Simulation summary

compound & space group & theory & spin polarisation of current [%] \\
\hline
Cu$_2$Rb$_2$Cl$_5$ & Ima2, #46 & r2SCAN+U+rVV10 & 1 \\